Calculated properties

According to HSE06 hybrid DFT, LiPa2UO8 [No. 22] has a calculated band gap of 2.98 eV. According to r2SCAN+rVV10, Tl3BiPu2Se6 [C2/m] has a calculated band gap of 0.77 eV. According to HSE06 hybrid DFT, RbKAuAs [No. 40] has a calculated band gap of 1.60 eV. According to r2SCAN meta-GGA, Pb2YSbO6 [No. 225] has a calculated band gap of 2.92 eV.